First-principles data

KNaSrCaI6 in R3 | DFT-HSE06 | volume per atom 44.4 Å³ per atom
LuMn2Sn2 in I4/mmm | MACE-MPA-0 (machine-learned potential) (remark: not the ground state; doubtful: it relaxed to a cell whose proportions differ from the given one's by over 8%) | volume per atom 20.3 Å³ per atom
FePt3Pd8 in P2/m, no. 10 | DFT-PBEsol | crystal density 14.30 g cm⁻³ | average nearest-neighbor distance 2.696 Å | a-axis length 5.472 Å | length of lattice vector b 3.859 Å | unit-cell parameter c 8.646 Å | conventional-cell β 108.3 deg
GdYIn2Al4 in P4/mmm, no. 123 | DFT-HSE06 | computed energy gap 0.00 eV
Ca3Fe2O5Cl2 in I4/mmm, no. 139 | PBEsol+DMFT | highest long-lived on-site d-electron moment in the paramagnetic (PM) phase 4.607 Bohr magnetons | maximum instantaneous local moment of a d shell 4.642 Bohr magnetons
C16H16N2Se4 in P-1, no. 2 | r2SCAN+D3(BJ) | crystal density 2.176 g cm⁻³ | average nearest-neighbor distance 1.216 Å | a-axis length 6.091 Å | length of lattice vector b 7.929 Å | unit-cell parameter c 9.319 Å | mean distance between the Se site and its first-shell neighbors 1.875 Å
NpCu4Al8 in I4/mmm, no. 139, (001)-plane biaxial strain: +4.5%, cell clamped out of plane | PET-OMat-S (machine-learned potential) | strain-induced change in total energy 41.81 meV atom⁻¹ | direction-averaged in-plane stress σip (positive for tension) 8.738 GPa
Ag3CuSe2 in R32, no. 155, -0.5% isotropic strain within the (11-20) plane | DFT-r2SCAN | unit-cell parameter c 8.301 Å | crystal density 7.131 g cm⁻³ | average nearest-neighbor distance 2.510 Å | minimum first-shell coordination distance d_min of Se 2.296 Å | longest Se–X distance (X = first-shell neighbor) 2.296 Å | out-of-plane strain ε⊥ for the (11-20) orientation 0.703 %; vs experiment: unstrained Ag1.5Cu0.5Se (alloy, fcc, Fm-3m): density 7.9 g/cm³ (573 K, X-ray diffraction)